GeO2 [C2/c, no. 15] was studied in PBEsol, where its Γ-point frequency of the computational cell's topmost phonon branch equals 925.0 1/cm.
Within r2SCAN, Au3AgZn2 [P4/mmm, no. 123] is found to have a volume per atom of 16.2 Å³/atom.